Simulation summary

crystal  space group  functional  result
trigonal F6Li2Si  P312, no. 149  HSE06, on the structure from r2SCAN0, of the electrons alone, at long wavelengths  refractive index in HSE06 1.379; birefringence in HSE06 0.013
trigonal C3Li5S2  P-3m1, no. 164  PBE  magnetic moment 0.0 μB/atom
triclinic FeO7Ti2V  P-1, no. 2  r2SCAN+U  energy above competing phases 21 meV/atom
trigonal As2Ge2Te5  P-3m1, no. 164  r2SCAN with spin-orbit coupling  inversion energy by r2SCAN (negative if inverted) 0.21 eV